Simulation summary

When Tm₃PbC in Pm-3m is calculated with r2SCAN meta-GGA, the average Bader volume of Tm is 17.0 Å³, the average Bader volume of Pb is 42.2 Å³ and the average Bader volume of C is 17.6 Å³. We ran r²SCAN+U on AlTiO3 in P1 and found that its average Bader volume of Al is 3.2 Å³, its average Bader volume of Ti is 8.1 Å³ and its average Bader volume of O is 12.3 Å³. We ran r²SCAN+rVV10 on KEu2Cl6 in P-31m and found that its average Bader volume of K is 21.8 Å³, its average Bader volume of Eu is 18.4 Å³ and its average Bader volume of Cl is 37.0 Å³. When Mg₃Pd₁₂Al in P4/mmm is calculated with r2SCAN meta-GGA, the average Bader volume of Mg is 5.4 Å³, the average Bader volume of Pd is 18.1 Å³ and the average Bader volume of Al is 7.0 Å³. When Li₄TlMn₃Cl₁₂ in P1 is calculated with r²SCAN+U+rVV10, the average Bader volume of Li is 3.6 Å³, the average Bader volume of Tl is 33.0 Å³, the average Bader volume of Mn is 10.7 Å³ and the average Bader volume of Cl is 29.9 Å³. We ran r2SCAN meta-GGA on niobium(IV) oxide in P2₁/c and found that its average Bader volume of O is 11.2 Å³. We ran r2SCAN meta-GGA on CdZn₄Se₄S in Imm2 and found that its average Bader volume of Cd is 20.9 Å³, its average Bader volume of Zn is 14.6 Å³, its average Bader volume of Se is 31.3 Å³ and its average Bader volume of S is 27.8 Å³. When Sc3ZrRu2 in P4/mmm is calculated with r2SCAN meta-GGA, the average Bader volume of Sc is 11.3 Å³, the average Bader volume of Zr is 29.7 Å³ and the average Bader volume of Ru is 25.0 Å³.